Simulation summary

According to transition-state theory on HSE06-D3(BJ)//r2SCAN+rVV10, bis(hexafluoroacetylacetonato)copper adsorbed on a full inhibitor layer of (dimethylamino)trimethylsilane (bound by SiMe3(NMe2) + H* → SiC3H9* + C2H7N; 2.8 per nm²), less one molecule per cell, on amorphous SiO2 with 4.1 OH per nm² (1.45 nm² cell) (remark: not checked against measurements; one patch of a glass that a learned potential made; the slab has a lower form; with estimated vibrations) has an Arrhenius desorption activation energy of the intact molecule at 250 °C of 0.77 eV, a log10 of the molecular desorption rate constant in s⁻¹ at 150 °C of 9.3, a log10 of the molecular desorption rate constant in s⁻¹ at 250 °C of 11.0 and a log10 of the molecular desorption rate constant in s⁻¹ at 350 °C of 12.2.
According to r2SCAN+rVV10, the reaction [C2H6N]* + MoO2Br2 → Br* + [C2H6N]MoO2Br* at a full inhibitor layer of bis(dimethylamino)dimethylsilane (bound by SiMe2(NMe2)2 → SiC4H12N* + C2H6N*; 1.3 per nm²) on W(110) (clean surface) (1.48 nm² supercell) (remark: not checked against measurements) has an apparent barrier (transition state vs. separated reactants) of -3.67 eV, a reaction energy to the adsorbed products, relative to the separated reactants of -4.44 eV and an overall reaction energy, separated reactants to separated products of -0.61 eV.
According to ωB97M-V//r2SCAN+rVV10, the reaction O-H* + HfCpCl3 → O-Hf(C5H5)Cl2* + HCl (HfCpCl3 = trichloro(cyclopentadienyl)hafnium) at a full inhibitor layer of acetylacetone (enol) (bound by Hacac + OH* → C5H7O2* + H2O; 3.3 per nm²), less one molecule per cell, on amorphous HfO$_{2}$ film surface with an areal OH density of 6.7/nm² (1.19 nm² supercell) (remark: not checked against measurements; one patch of a glass that a learned potential made; the inhibitors move aside, over an unknown barrier) has an overall reaction energy, separated reactants to separated products of -0.04 eV.
According to transition-state theory on r2SCAN+rVV10, dicarbonyl(cyclopentadienyl)cobalt adsorbed on a full inhibitor layer of acetylacetone (enol) (bound by Hacac → C5H7O2* + ½ H2; 2.7 per nm²), less one molecule per cell, on Co(0001) (clean surface) (1.47 nm² supercell) (remark: not checked against measurements; with estimated vibrations) has an Arrhenius desorption activation energy of the intact molecule at 250 °C of 2.30 eV, a log10(ν$_{des}$ / s⁻¹) for desorption of the intact molecule at 250 °C of 18.7, a log10 of the molecular desorption rate constant in s⁻¹ at 150 °C of -8.8, a log10 of the molecular desorption rate constant in s⁻¹ at 250 °C of -3.5 and a log10 of the molecular desorption rate constant in s⁻¹ at 350 °C of 0.0.
At the HSE06-D3(BJ)//r2SCAN+rVV10 level, the reaction MoH2(C5H5)* + H2 → MoH3(C5H5)* + H* (with that H on an atom that held the fragment) on amorphous Si3N4 with 4.3 NH2 and 4.3 NH per nm², carrying the product of N-H* + MoCp2H2 → N-MoH2(C5H5)* + CpH (1.16 nm² supercell) (remark: not checked against measurements; includes a rearrangement of the surface; its edge-sharing tetrahedra may be unusually reactive; one patch of a glass that a learned potential made; the slab has a lower form) shows an activation energy E$_{a}$ referenced to the adsorbed state of 0.73 eV.
At the transition-state theory on r2SCAN+rVV10 level, tricarbonyl(trimethylenemethane)ruthenium adsorbed on a full inhibitor layer of butylphosphonic acid (bound by BuPO3H2 + OH* → PC4H10O3* + H2O; 3.8 per nm²) on disordered RuO$_{2}$ layer on Ru(0001), with 3.8 OH per nm² (a model of ruthenium's native oxide) (1.57 nm² supercell) (remark: not checked against measurements; one patch of a glass that a learned potential made; with estimated vibrations) shows an Arrhenius desorption activation energy of the intact molecule at 250 °C of 0.61 eV, a log10(ν$_{des}$ / s⁻¹) for desorption of the intact molecule at 250 °C of 17.6, a log10 of the molecular desorption rate constant in s⁻¹ at 150 °C of 10.2, a log10 of the molecular desorption rate constant in s⁻¹ at 250 °C of 11.7 and a log10 of the molecular desorption rate constant in s⁻¹ at 350 °C of 12.6.
According to rev-vdW-DF2//r2SCAN+rVV10, the reaction Hf(NMe2)4 → C8H23HfN4* + H* (by C-H scission; Hf(NMe2)4 = tetrakis(dimethylamido)hafnium) at a full inhibitor layer of butylphosphonic acid (bound by BuPO3H2 → PC4H10O3* + ½ H2; 4.8 per nm²), less one molecule per cell, on Pt(111) (clean surface) (1.67 nm² supercell) (remark: not checked against measurements; other bonds change too; the reference layer relaxed to a lower form) has a reaction energy to the adsorbed products, relative to the separated reactants of -2.50 eV.
At the transition-state theory on r2SCAN+rVV10 level, Mo(CO)6 adsorbed on a full inhibitor layer of acetic acid (bound by AcOH → C2H3O2* + ½ H2; 5.6 per nm²) on clean TiN(100) surface (1.78 nm² supercell, gas pressure 10 Pa) (remark: not checked against measurements; with estimated vibrations) shows a lg θ$_{eq}$ for molecular adsorption at 250 °C, with no reactions considered of -8.5.
According to transition-state theory on r2SCAN+rVV10, MoCl5 adsorbed on a full inhibitor layer of FC6H4NH2 (bound by FC6H4NH2 + OH* → C6H5NF* + H2O; 3.6 per nm²) on amorphous Al$_{2}$O$_{3}$ film surface with an areal OH density of 7.2/nm² (1.11 nm² supercell, gas pressure 10 Pa) (remark: not checked against measurements; one patch of a glass that a learned potential made; the adsorbed precursor is ionized, so this holds only at about one per cell; the slab has a lower form; with estimated vibrations) has a lg θ$_{eq}$ for molecular adsorption at 400 °C, with no reactions considered of -4.6.
According to optB88-vdW//r2SCAN+rVV10, the reaction [C2H3O2]* + CoCp(CO)2 → [C2H3O2]Co(C5H5)(CO)* + CO (CoCp(CO)2 = dicarbonyl(cyclopentadienyl)cobalt) at a full inhibitor layer of acetic acid (bound by AcOH → C2H3O2* + ½ H2; 6.7 per nm²), less one molecule per cell, on Cu(111) (clean surface) (1.48 nm² supercell) (remark: not checked against measurements; its electronic state is in doubt) has an apparent barrier (transition state vs. separated reactants) of 1.02 eV and an activation energy E$_{a}$ referenced to the adsorbed state of 1.80 eV.
According to transition-state theory on HSE06-D3(BJ)//r2SCAN+rVV10, the reaction Ge-H* + MoF6 → Ge-F* + MoHF5 on H-terminated Ge(100)-(2×1), one H per surface dimer atom (1.28 nm² supercell, gas pressure 10 Pa) (remark: r2SCAN+rVV10 missed its lab check on sticking probabilities; a higher saddle may lie on the way; an electron probably moves on adsorption; its electronic state is in doubt; the path was followed in a higher electronic state) has a log10 of net reaction events per site per second at 150 °C, disregarding competing reactions of -4.4, a log10 of net reaction events per site per second at 250 °C, disregarding competing reactions of -3.5, a log10 of net reaction events per site per second at 350 °C, disregarding competing reactions of -2.9 and a log10 of net reaction events per site per second at 450 °C, disregarding competing reactions of -2.4.
According to transition-state theory on HSE06-D3(BJ)//r2SCAN+rVV10, the reaction MoCl3(μ-O)* + H2 → MoHCl2(μ-O)* + HCl on Si(100)-(2×1), with one H on each dimer atom, carrying the product of MoOCl4 → MoOCl3* + Cl* (opening one of the surface's Si-Si bonds) (1.18 nm² supercell, gas pressure 10 Pa) (remark: not checked against measurements; a lower path may exist; the precursor's own reaction is doubtful) has an Arrhenius activation energy of the reaction from the adsorbed state at 250 °C of 1.00 eV, a decadic logarithm of the rate coefficient in s⁻¹ for reaction out of the adsorbed state at 250 °C of 0.3 and a log10 of the probability of reaction per gas-surface collision at 250 °C of -12.4.